## monoclinic PtAg3Ta (Cm)
PBEsol results
cell volume per atom: 16.3 Å3/atom

## triclinic Fe5Pt (P-1)
MACE-MPA-0 (machine-learned potential) results
cell volume per atom: 12.7 Å3/atom